DFT results

Formula & Space group & Case & Method & Result \\
\hline
cubic titanium trialuminide & - & - & DFT-LDA & atomic volume 14.8 Å³/atom \\
rhombohedral RuCo & R$\bar{3}$m & on the lattice of RuIr & DFT (PBEsol) & electronic density of states near the Fermi level (within about 0.2 eV) 1.722 states/eV per atom; avg. Fermi velocity v$_F$ 3.387 10⁵ m/s; spin polarization near E$_F$ -19.94 %; maximum local spin moment 1.476 Bohr magnetons \\